First-principles data

clean (10-10) surface of wurtzite ZnO, surface Zn atom (bonded to 3 O, and to F of the adsorbate; 0.1 Å above the adsorbate-free surface's top heavy atom; Zn-O 1.93 to 2.06 Å, Zn-adsorbate F 1.86 Å; one of 2 alike) beside reacted NF3 (split into FN (on O) and 2 × F (on Zn)), adsorbed at a surface density of 0.75 × 10¹⁴ per cm² | r2SCAN ΔSCF on r2SCAN+rVV10 geometries (remark: its lab check passed, but had no case like this; its calibration, in a metal, may not carry over; other products may be lower) | BE(Zn 2p3/2) relative to E_vac of the surface prior to adsorption (single-line experimental calibration): 1026.31 eV